DFT results

hybrid DFT (HSE06) gives Ar diffusing interstitially in 3C-silicon carbide (q = 0) (remark: r2SCAN's value in the smaller cell, where this and the later corrections are taken, differs from the larger cell's by 0.23 eV; this method missed its lab check) a migration energy barrier for 3D percolation of 1.72 eV.